Calculated properties

## H-occupied O vacancy in amorphous In-La oxide with In:La = 5:1, mean over sites
HISS results
remark: a learned potential made the glass; not checked against measurements; some of its traps are shallow in r2SCAN, and may ionise in a larger cell
transition level (-1/+1) below E_c: -0.57 eV
thermodynamic transition level ε(+1/-1) measured downwards from the CBM, after any downhill hop in each charge state: -0.68 eV

## ferroelectric LiNbO3 (space group No. 161), W interstitial defect
DD-RSH-CAM results
remark: a lower state may be missing; spin-orbit coupling matters here, and is left out; less sure for a partly filled d or f shell; the guest may have taken a host atom's site; this method missed its lab check
donor level (0/+1) below E_c: 1.22 eV

## F_O in amorphous Ga-Zn oxide (Ga:Zn = 2:1), at an O site originally bonded to Ga at 1.84 Å, Ga at 1.88 Å, Zn at 1.96 Å
HSE06 results
remark: a learned potential made the glass; not checked against measurements; one site in one model; one of its charges may have a lower form; includes a lasting rearrangement of the glass
transition level (-1/+1) below E_c: -0.47 eV

## a-Sn-Zn-O (Sn:Zn = 1:1) containing an H_i defect, 155-atom sample no. 5
HSE06 (relaxed in HSE06) results
remark: a learned potential made the glass; not checked against measurements; the RPA puts such levels lower in energy
(+1/-1) transition level below the conduction band minimum (most stable site for each charge state, hydride only for charge -1): -0.91 eV
energy separation E_C − E_T for the +1/-1 transition between the lowest-energy sites of the two charge states: -0.62 eV